First-principles data

Within PBEsol, MgSrCs2I2Br4 in I4/mmm, no. 139 is found to have an E_f of -1.84 eV per atom.
Ti4C2SSe in P-6m2, no. 187 was studied in HSE06, where its E_f equals -1.33 eV per atom.
Within LDA, CaSiN2 in I-42d, no. 122 is found to have an E_f of -1.60 eV per atom.
Within HSE06, CrCu3 in Pm-3m (remark: not the ground state) is found to have an E_f of 0.10 eV per atom.
TaNbAsBi in Pmm2, no. 25 was studied in HSE06, where its E_f equals -0.17 eV per atom.
AgNb2C in R-3m, no. 166 was studied in HSE06, where its E_f equals -0.33 eV per atom.
LaScCuSi2 in I-4m2 was studied in PBEsol, where its E_f equals -0.64 eV per atom.
La2Cr2O3S2 in I4/mmm was studied in WC (remark: not the ground state; doubtful: it includes the strain energy of another functional's geometry), where its E_f equals -2.25 eV per atom.
Within WC, CsNaZn2P2 in P-3m1 (remark: doubtful: it includes the strain energy of another functional's geometry) is found to have an E_f of -0.42 eV per atom.
Ru3NbTaHf in P4mm, no. 99 was studied in vdW-DF-C09 (remark: doubtful: it includes the strain energy of another functional's geometry), where its E_f equals -0.41 eV per atom.
In5Al2Sb7 in I-4m2 was studied in HSE06 (remark: doubtful: it includes the strain energy of another functional's geometry), where its E_f equals -0.24 eV per atom.
Within LAK, Pt3Cu2 in P-3m1, no. 164 is found to have an E_f of 0.03 eV per atom.
Zn3PbS3Te in P3m1, no. 156 was studied in BEEF-vdW, where its E_f equals -0.58 eV per atom.
Within rVV10, Sr4BrCl3I4 in P1 is found to have an E_f of -2.32 eV per atom.
ordered Mg0.2Cd0.8O in I-4, no. 82 was studied in LDA (remark: doubtful: it includes the strain energy of another functional's geometry), where its E_f equals -1.50 eV per atom.
B-type Y2O3 was studied in WC (remark: doubtful: it includes the strain energy of another functional's geometry), where its E_f equals -3.82 eV per atom. As measured, Y2O3 (Ia-3) has a formation enthalpy of -1905.3 kJ/mol, or -3.9494 eV/atom (298 K).